With PBEsol ΔSCF on r2SCAN+rVV10 geometries, we obtain for a surface W atom (bonded to 10 W, and to C and W of the adsorbate; level with the adsorbate-free surface's top heavy atom) beside the adsorbed product of the step W(CO)5* → W(CO)4* + CO* (earlier: W(CO)6 dissociates at its bond to CO) on bare W(110) (coverage 0.88 per nm²) (remark: its lab check passed, but had no case like this; the product may have lower forms) a W 4f7/2 core-level binding energy relative to E$_F$ (calibrated against one experimental peak) of 31.05 eV and a W 4f7/2 BE shift from the substrate signal of -0.35 eV.